DFT results

| compound | symmetry | method | remark | result |
|---|---|---|---|---|
| CdI2-type SiS₂ | - | r²SCAN+D3(BJ) | - | lowest optical phonon frequency at Γ (imaginary shown as negative) 241.5 cm-1; mean phonon thermal conductivity κ_ph at a temperature of 300 K 25.59 W/(m K); κ_lat ⊥ c at room temperature 37.04 W/(m K); κ_L,c(300 K) 2.701 W/(m K); mean κ_lat of the monoisotopic crystal at room temperature 25.96 W/(m K) |
| V₃AlO₆ | R3, #146 | PBEsol | not the ground state | lowest optical phonon frequency at Γ (imaginary shown as negative) 170.7 cm-1 |